Simulation summary

Ag by r2SCAN => lattice constant a 4.104 Å, density 10.37 g/cm³, mean distance to the nearest neighbour 2.902 Å, shortest distance between two atoms 2.902 Å [experiment: a = 4.09 Å (fcc, in calcined multiphase oxide composite powder, XRD Rietveld refinement), density = 10.5 g/cm³ (cubic close-packed)]
La2ZrO5 [Cmcm] by HSE06 => lattice constant a 4.209 Å, lattice constant b 11.96 Å, lattice constant c 11.18 Å
Ga2Se3 [I41md] by r2SCAN => lattice constant a 7.122 Å, lattice constant c 11.11 Å
Pd5AuIn4 [P4/mmm], Cu atom occupying an Au lattice site (CuAu), site fraction 1/4 by r2SCAN => lattice constant a 3.290 Å, lattice constant c 15.74 Å, mean distance from the doped site to its 14 nearest neighbours 2.926 Å, change in volume per atom -0.786 %
HfZrCS [P-6m2], F atom occupying a S lattice site (FS) (next to 6 Hf), site fraction 1/8 by r2SCAN => lattice constant a 3.395 Å, lattice constant c 12.09 Å, mean distance from the doped site to its 6 nearest neighbours 2.687 Å, change in volume per atom -0.742 %
CoPdSn2 [P-3m1] by PBEsol => lattice constant a 3.937 Å, lattice constant c 5.366 Å, density 9.286 g/cm³, mean distance to the nearest neighbour 2.600 Å, shortest distance between two atoms 2.572 Å
V3Mo2Pd [P4/mmm], Nb atom occupying a vanadium lattice site (Nb(V)) (next to 4 Mo, 4 Pd and 6 V), site fraction 1/12 by r2SCAN => lattice constant a 3.094 Å, lattice constant c 9.107 Å, mean distance from the doped site to its 14 nearest neighbours 2.886 Å, change in volume per atom 1.353 %
Zr2IBr5 [Amm2], S substituting for I, 1 in 4 by r²SCAN+D3(BJ) => lattice constant a 6.274 Å, lattice constant b 11.69 Å, lattice constant c 7.005 Å, mean distance from the doped site to its 2 nearest neighbours 2.433 Å, change in volume per atom -1.870 %
Hf3Zr2C2N3 [Cm] by r2SCAN => lattice constant a 5.635 Å, lattice constant b 3.253 Å, lattice constant c 13.40 Å
CdZn3Se3Te [P3m1] by HSE06 => lattice constant a 4.162 Å, lattice constant c 13.84 Å, density 5.382 g/cm³, mean distance to the nearest neighbour 2.528 Å, shortest distance between two atoms 2.474 Å
Sn3Ge7Si2 [Cm], As atom occupying a Ge lattice site (AsGe) (site 3 of 7), site fraction 1/21 by r2SCAN => lattice constant a 13.76 Å, lattice constant b 4.173 Å, lattice constant c 11.70 Å, mean distance from the doped site to its 4 nearest neighbours 2.563 Å, change in volume per atom 0.616 %
HgZn3S4 [P-43m], Br atom occupying a S lattice site (BrS), site fraction 1/16 by r2SCAN => lattice constant a 5.576 Å, mean distance from the doped site to its 4 nearest neighbours 2.742 Å, change in volume per atom 3.044 %